DFT results

AuCu4Ag2In2 (C2/m) by r2SCAN+SOC → density of states within about 0.4 eV of the Fermi energy 0.260 states/eV per atom
tetragonal Ru1 V2 (I4/mmm, No. 139) by DFT-PBEsol → density of states within about 0.4 eV of the Fermi energy 0.800 states/eV per atom
hexagonal Mo1 Ru5 (P-6m2, No. 187), W incorporated on the Mo sublattice, 16.7% W-doped by r2SCAN+SOC → density of states within about 0.4 eV of the Fermi energy 0.884 states/eV per atom
monoclinic Mo1 O5 V1 (Cm, No. 8) by DFT-PBEsol → density of states within about 0.4 eV of the Fermi energy 0.270 states/eV per atom
monoclinic Mo1 N4 Ta3 (P2/m, No. 10), C incorporated on the N sublattice (next to 1 Mo and 5 Ta), substitution level 1/16 by DFT-HSE06 → density of states within about 0.4 eV of the Fermi energy 0.270 states/eV per atom
Sc2InSi2 (P4/mbm) by DFT-HSE06 → density of states within about 0.4 eV of the Fermi energy 0.311 states/eV per atom
hexagonal C2 Ta3 Zn1 (P6₃/mmc, No. 194) by DFT (LDA) → density of states within about 0.4 eV of the Fermi energy 0.397 states/eV per atom
tetragonal Ni9 Sc2 V1 (P4/mmm, No. 123) by DFT-PBEsol → density of states within about 0.4 eV of the Fermi energy 0.721 states/eV per atom
tetragonal Ni6 Ta1 Zn1 (P4/mmm, No. 123), neutral Ta monovacancy, simulation box of 32 atoms by DFT-r2SCAN → density of states within about 0.4 eV of the Fermi energy 0.677 states/eV per atom, electron spin polarization in an energy window around E_F -57.54 %, total spin magnetic moment of the cell 6.369 μB, largest local spin magnetic moment μ_spin 0.483 μB
L12 TiPt3 (Pm-3m), Mg substituting for Ti, 1 in 8 by DFT-HSE06 (remark: doubtful) → density of states within about 0.4 eV of the Fermi energy 0.236 states/eV per atom
L10 VIr, Ga incorporated on the Ir sublattice, 25% Ga-doped by DFT (LDA) → density of states within about 0.4 eV of the Fermi energy 0.920 states/eV per atom
orthorhombic Ag3 Ni3 Sn2 (Pmm2, No. 25), neutral Sn monovacancy (site 2 of 2), simulation box of 32 atoms by HISS → density of states within about 0.4 eV of the Fermi energy 0.358 states/eV per atom